Calculated properties

1. FePtNi6 (space group #25), -1.5% biaxial strain in the (001) plane, other dimensions held: DFT (PBE) density of electronic states g(E) within roughly 0.2 eV on either side of the Fermi level 1.257 states/eV per atom, spin polarisation in the vicinity of the Fermi level -71.36 %, maximum local spin moment 2.895 Bohr magnetons, strain energy per atom 7.860 meV/atom, mean biaxial stress (tension positive) -7.330 GPa
2. Ti2SiGe (space group #47), -1.5% biaxial strain in the (001) plane: DFT (PBE) density of electronic states g(E) within roughly 0.2 eV on either side of the Fermi level 0.610 states/eV per atom, average electron speed at the Fermi level 3.443 10⁵ m/s, strain energy per atom 5.770 meV/atom, mean biaxial stress (tension positive) -3.768 GPa
3. AuGaTe2 (space group #156), +2% biaxial strain in the (0001) plane: RPBE density of electronic states g(E) within roughly 0.2 eV on either side of the Fermi level 0.300 states/eV per atom
4. CrAl2 (space group P6/mmm): DFT (PBE) density of electronic states g(E) within roughly 0.2 eV on either side of the Fermi level 0.701 states/eV per atom, average electron speed at the Fermi level 2.580 10⁵ m/s